Computed values

r²SCAN+rVV10 gives Sn-doped rutile TiO₂ (1 Sn replacing Ti in 16 formula units) (at zero stress) (remark: not checked against measurements) an energy with respect to 0.937 rutile TiO₂ + 0.063 rutile SnO₂ of 20.3 meV per formula unit.